Computed values

crystal  symmetry  method  result  lab value
PbTe2  Pa-3  r²SCAN+rVV10  density ρ 6.77 g/cm³; formation energy with respect to competing phases 69 meV per atom; energy of cohesion 2.96 eV atom⁻¹  -
Ag2Cd2GaAlTe3Se3  P1  r²SCAN  density ρ 5.53 g/cm³; formation energy with respect to competing phases 43 meV per atom; energy of cohesion 2.94 eV atom⁻¹  -
Ca4CoHf5Ti5TaO28  P1  r²SCAN+rVV10  density ρ 6.51 g/cm³; formation energy with respect to competing phases 21 meV per atom; energy of cohesion 7.10 eV atom⁻¹  -
NaMg2Si4As7  P21  DFT-LDA  density ρ 3.68 g/cm³  -
Mg2CaP2  P63/mmc  r²SCAN  density ρ 2.30 g/cm³; formation energy with respect to competing phases 57 meV per atom; energy of cohesion 3.55 eV atom⁻¹  -
Fe2Lu3Si3  Cmcm  r²SCAN  density ρ 8.59 g/cm³; formation energy with respect to competing phases 7 meV per atom; energy of cohesion 5.19 eV atom⁻¹; DOS at the Fermi level 0.33 per eV per atom  -
BaCu2As4  I4/mmm  r²SCAN+rVV10  density ρ 6.01 g/cm³; formation energy with respect to competing phases 77 meV per atom; energy of cohesion 3.64 eV atom⁻¹; DOS at the Fermi level 0.26 per eV per atom  -
tin monoxide (SnO)  P31c  r²SCAN+rVV10  density ρ 6.34 g/cm³; formation energy with respect to competing phases 129 meV per atom; energy of cohesion 4.49 eV atom⁻¹  SnO (P4/nmm): cohesive energy 837.1 kJ/mol (enthalpy of atomisation at 298.15 K); SnO (tetragonal, P4/nmm): density 6.446 g/cm³ (273 K)
WSiP3  R3m  rev-vdW-DF2  density ρ 5.64 g/cm³; formation energy with respect to competing phases 15 meV per atom  -
Cu3SrNa2Sb3  P63/mcm  r²SCAN+rVV10  density ρ 5.13 g/cm³; formation energy with respect to competing phases 83 meV per atom; energy of cohesion 3.17 eV atom⁻¹; DOS at the Fermi level 0.58 per eV per atom  -
LiVO3  R3c  r²SCAN  density ρ 3.73 g/cm³; formation energy with respect to competing phases 26 meV per atom; energy of cohesion 5.46 eV atom⁻¹  LiVO3 (monoclinic, C2/c): density 3.0005 g/cm³
ScMg2KSe2S2  P-3m1  r²SCAN  density ρ 2.98 g/cm³; energy of cohesion 4.13 eV atom⁻¹  -
CeVO3  Pnma  r²SCAN+U  density ρ 6.60 g/cm³; formation energy with respect to competing phases -92 meV per atom  density 6.69 g/cm³ (perovskite, from unit-cell volume)
SrMo2O7  C2/c  r²SCAN  density ρ 2.27 g/cm³; formation energy with respect to competing phases 90 meV per atom; energy of cohesion 5.70 eV atom⁻¹  -
SnGeSe2  R3m  r²SCAN  density ρ 5.59 g/cm³; formation energy with respect to competing phases 72 meV per atom; energy of cohesion 3.32 eV atom⁻¹  -
IrSr3O6  P21/c  r²SCAN  density ρ 6.23 g/cm³; formation energy with respect to competing phases 14 meV per atom; energy of cohesion 5.25 eV atom⁻¹  -
WBa2O5  Pnma  r²SCAN  density ρ 7.28 g/cm³; formation energy with respect to competing phases -23 meV per atom; energy of cohesion 6.23 eV atom⁻¹  -
molybdenum trifluoride (MoF3)  R-3c  r²SCAN+U  density ρ 4.48 g/cm³; formation energy with respect to competing phases -287 meV per atom  density 4.64 g/cm³
Nb2SiTe2  I4/mmm  vdW-DF-cx  density ρ 7.58 g/cm³; formation energy with respect to competing phases 302 meV per atom; DOS at the Fermi level 0.67 per eV per atom  -
FeLa2N2  I4/mmm  r²SCAN  density ρ 6.82 g/cm³; formation energy with respect to competing phases 26 meV per atom; energy of cohesion 5.62 eV atom⁻¹; DOS at the Fermi level 0.22 per eV per atom  -
(C2H6)(CH4)(HCl)2(PCl2F)  P-1  r²SCAN+rVV10  density ρ 1.39 g/cm³; formation energy with respect to competing phases 34 meV per atom; energy of cohesion 3.42 eV atom⁻¹  -
BeKH3  P63/mmc  r²SCAN  density ρ 1.61 g/cm³; formation energy with respect to competing phases 92 meV per atom; energy of cohesion 2.56 eV atom⁻¹  -
Ge2Si4As  P-3m1  r²SCAN+D4  density ρ 3.65 g/cm³; formation energy with respect to competing phases 34 meV per atom  -
α-lead(II) oxide  -  r²SCAN+rVV10  density ρ 9.34 g/cm³; formation energy with respect to competing phases -197 meV per atom; energy of cohesion 4.25 eV atom⁻¹  density 9.14 g/cm³ (litharge), cohesive energy 3.4214 eV per atom (red, 0 K)